Simulation summary

Ge6SiC (space group R3m), +1% uniaxial strain along [0001] by r2SCAN+rVV10 → density of states within about 0.2 eV of the Fermi level 0.059 states/eV per atom, energy relative to the unstrained cell 1.187 meV/atom, uniaxial stress, positive in tension 1.930 GPa
W<sub>4</sub>Ta (space group R-3m), (11-20) in-plane biaxial strain of +2%, no out-of-plane cell relaxation by DFT-r2SCAN → density of states within about 0.2 eV of the Fermi level 0.369 states/eV per atom, energy relative to the unstrained cell 25.72 meV/atom, mean in-plane stress, positive in tension 12.28 GPa
Nb<sub>2</sub>C (space group P-3m1), +2.4% (10-10) biaxial strain by LAK → density of states within about 0.2 eV of the Fermi level 0.288 states/eV per atom, mean Fermi velocity 3.644 10⁵ m/s, energy relative to the unstrained cell 17.81 meV/atom, mean in-plane stress, positive in tension 8.856 GPa
TaW3Ru2 (space group Cmmm) by DFT (LDA) → density of states within about 0.2 eV of the Fermi level 1.064 states/eV per atom
Sn<sub>2</sub>RuIrCa (space group I-4m2) by vdW-DF3-opt1 → density of states within about 0.2 eV of the Fermi level 0.561 states/eV per atom
Fe<sub>2</sub>La (space group Fd-3m) by HSEsol → density of states within about 0.2 eV of the Fermi level 0.728 states/eV per atom, spin polarisation near the Fermi level -21.27 %, largest spin moment on one atom 2.941 μB
Sn<sub>2</sub>Ag<sub>2</sub>LaBa (space group P-3m1) by DFT-r2SCAN (remark: doubtful: the average over energy may be far from the value at the Fermi level itself, and can even change the other way) → density of states within about 0.2 eV of the Fermi level 0.446 states/eV per atom
PdVGe (space group P-62m) by DFT-HSE06 (remark: not the ground state) → density of states within about 0.2 eV of the Fermi level 0.457 states/eV per atom, spin polarisation near the Fermi level 35.66 %, largest spin moment on one atom 2.289 μB
Al<sub>2</sub>Ir<sub>3</sub>Ta (space group P4/mmm) by optPBE-vdW → density of states within about 0.2 eV of the Fermi level 0.274 states/eV per atom
In<sub>4</sub>SbAs<sub>3</sub> (space group Pm-3m) by DFT-PBEsol → density of states within about 0.2 eV of the Fermi level 0.585 states/eV per atom
AlZnNi<sub>3</sub>Sr (space group P2/m) by DFT (LDA) → density of states within about 0.2 eV of the Fermi level 0.571 states/eV per atom
SnGa<sub>5</sub> (space group Cmmm) by DFT-PBEsol → density of states within about 0.2 eV of the Fermi level 0.427 states/eV per atom
Ga<sub>4</sub>N<sub>2</sub>AsSb (space group Pmm2) by vdW-DF → density of states within about 0.2 eV of the Fermi level 0.201 states/eV per atom
PtRh<sub>2</sub>Ru (space group I-4m2), +1.5% uniaxial deformation along [001], cell otherwise fixed by rev-vdW-DF2 → density of states within about 0.2 eV of the Fermi level 1.255 states/eV per atom, mean Fermi velocity 4.322 10⁵ m/s, energy relative to the unstrained cell 4.385 meV/atom, uniaxial stress, positive in tension 6.393 GPa
Sm<sub>2</sub>BaO<sub>3</sub> (space group P-3m1) by r2SCAN-L → density of states within about 0.2 eV of the Fermi level 1.345 states/eV per atom, spin polarisation near the Fermi level 88.48 %, largest spin moment on one atom 5.381 μB
SnCuY (space group P6<sub>3</sub>mc), lattice parameters set to YAuSn values by optB86b-vdW → density of states within about 0.2 eV of the Fermi level 0.167 states/eV per atom